With r²SCAN, we obtain for BaTb2O4 in Pnma a ΔH_f of -3.58 eV per atom.

With r2SCAN+D4, we obtain for ZnAs2O3Cl2 in Pnma a ΔH_f of -1.33 eV per atom.

Calculations on Li4WO5 in P-1 with r²SCAN yield a ΔH_f of -2.39 eV per atom.

With r²SCAN, we obtain for LiLaGe2 in Pnma a ΔH_f of -0.78 eV per atom.

With r2SCAN+rVV10, we obtain for Bi2Mn2Te5 in P-3m1 a ΔH_f of -0.37 eV per atom.

With r²SCAN, we obtain for Rh2GeAs in Pmn2_1 a ΔH_f of -0.59 eV per atom.

With vdW-DF3-opt2, we obtain for ZrO2 in Pbcn a ΔH_f of -3.63 eV per atom. Measurements on ZrO2 (monoclinic, P21/c) find a formation enthalpy of -258.1 kcal/mol, or -3.731 eV/atom.

With r²SCAN, we obtain for Li2Cu in I4/mmm a ΔH_f of 0.05 eV per atom.

With GGA-PBEsol, we obtain for Pd2As in Fm-3m a ΔH_f of -0.32 eV per atom.

Calculations on NaZnP in P-6m2 with r²SCAN yield a ΔH_f of -0.52 eV per atom.

Calculations on Be(OH)F in Pmn2_1 with HSE yield a ΔH_f of -2.32 eV per atom.

Calculations on Na3Y(BO3)2 in Pnma with r²SCAN yield a ΔH_f of -2.69 eV per atom.

With GGA-PBEsol, we obtain for AcCuPb in P63/mmc a ΔH_f of -0.37 eV per atom.

Calculations on SrMg2WN4 in I-42m with r²SCAN yield a ΔH_f of -1.06 eV per atom.

Calculations on LuCuTeSe in P3m1 with r²SCAN yield a ΔH_f of -1.12 eV per atom.

With r2SCAN+rVV10, we obtain for Tl3BaInI6 in Cmc21 a ΔH_f of -1.02 eV per atom.

Calculations on BI3 in P6_3/mmc with r2SCAN+rVV10 yield a ΔH_f of 0.02 eV per atom. Experiment gives BI3 (P63/m) a formation enthalpy of -37 kJ/mol, or -0.0959 eV/atom.

With r2SCAN+rVV10, we obtain for CaNiOsSi2 in I-4m2 a ΔH_f of -0.64 eV per atom.

Calculations on CsCuMgS2 in I-4m2 with r2SCAN+rVV10 yield a ΔH_f of -1.23 eV per atom.

With r2SCAN+rVV10, we obtain for BaSrSb3 in Imm2 a ΔH_f of -0.97 eV per atom.

Calculations on LiAuS in Cmcm with r2SCAN+rVV10 yield a ΔH_f of -0.72 eV per atom.

With HSE06+D3, we obtain for AgGaBr4 in P-42c a ΔH_f of -0.76 eV per atom.

Calculations on YCuH2 in P-6m2 with r²SCAN yield a ΔH_f of -0.21 eV per atom.

With r²SCAN, we obtain for NeIr4P12 in Im-3 a ΔH_f of -0.69 eV per atom.

Calculations on Ca(IO3)(OH) in P1 with r²SCAN yield a ΔH_f of -1.40 eV per atom.

With r²SCAN, we obtain for NaZnInTe3 in P21 a ΔH_f of -0.67 eV per atom.

Calculations on SrIn4PbTe2 in Cmcm with r2SCAN+rVV10 yield a ΔH_f of -0.58 eV per atom.

With r²SCAN, we obtain for YPd3Si2 in Imma a ΔH_f of -0.83 eV per atom.

With r2SCAN+rVV10, we obtain for AgPO3 in P2_1/c (spin polarisation off) a ΔH_f of -1.68 eV per atom.

Calculations on Nb2O5 in Cmm2 (no spin) with r2SCAN+rVV10 yield a ΔH_f of -2.89 eV per atom. Experimentally, Nb2O5 (phase not stated) has a formation enthalpy of -463.2 kcal/mol (298 K).

Calculations on AcGa2 in P6/mmm with r²SCAN yield a ΔH_f of -0.76 eV per atom.

With r2SCAN+rVV10, we obtain for KGeIF2 in P2_1/m a ΔH_f of -2.04 eV per atom.